trigonal Lu<sub>2</sub>CuGa<sub>3</sub> in P3m1
functional: r2SCAN meta-GGA
bulk modulus: 90 GPa

LiHgZnInSe2S2 in P1
functional: r2SCAN+rVV10
bulk modulus: 51 GPa

monoclinic Bi<sub>2</sub>BeTa<sub>2</sub>O<sub>9</sub> in Cc
functional: r2SCAN meta-GGA
bulk modulus: 120 GPa

rhombohedral Rb<sub>3</sub>LaIrO<sub>6</sub> in R-3c
functional: r2SCAN meta-GGA
bulk modulus: 47 GPa

chalcopyrite silver gallium diselenide
functional: r2SCAN meta-GGA
bulk modulus: 57 GPa
expt.: bulk modulus = 59.8 GPa (chalcopyrite)

trigonal strontium gallogermanate in P321
functional: DFT (PBEsol)
bulk modulus: 111 GPa

triclinic MoS<sub>8</sub> in P-1
functional: r2SCAN+D4
bulk modulus: 22 GPa

rhombohedral HfTi<sub>2</sub>B<sub>6</sub> in R-3m
functional: r2SCAN meta-GGA
bulk modulus: 257 GPa